KNiC$_{13}$NF$_{4}$ (P1) by r2SCAN+rVV10 (remark: the magnetic order is undecided) -> largest atomic moment 1.72 μB, magnetisation 0.10 T, lead of parallel spins over the best other order 0.0 meV per magnetic atom
BiCoGaO$_{6}$ (P321) by r2SCAN+U+rVV10 -> largest atomic moment 0.88 μB, magnetisation 0.00 T, lead of parallel spins over the best other order -8 meV per magnetic atom
Mn$_{2}$FeIr (P4/mmm) by DFT-r2SCAN (remark: the magnetic order is undecided) -> largest atomic moment 3.67 μB, magnetisation 0.57 T, size of the spin polarisation at Fermi level 64 %, lead of parallel spins over the best other order -203 meV per magnetic atom
TlPr$_{2}$MnTe$_{5}$ (C2/m) by DFT-r2SCAN (remark: 4f moments left out) -> largest atomic moment 4.32 μB, magnetisation 0.00 T
FeMoO₃ (Pnma) by r2SCAN+U (remark: the magnetic order is undecided) -> largest atomic moment 3.71 μB, magnetisation 0.38 T, lead of parallel spins over the best other order -225 meV per magnetic atom
Pd$_{2}$FeGa (I4/mmm) by DFT-r2SCAN -> largest atomic moment 3.27 μB, magnetisation 0.00 T, size of the spin polarisation at Fermi level 0.00 %, lead of parallel spins over the best other order -4.4 meV per magnetic atom
FeCuC (P3m1) by DFT-r2SCAN -> largest atomic moment 1.81 μB, magnetisation 0.00 T, size of the spin polarisation at Fermi level 0.00 %, lead of parallel spins over the best other order -5 meV per magnetic atom
MnGaAl$_{2}$As$_{4}$ (I$\bar{4}$2m) by DFT-r2SCAN -> largest atomic moment 3.92 μB, magnetisation 0.25 T, size of the spin polarisation at Fermi level 100 %, lead of parallel spins over the best other order 33 meV per magnetic atom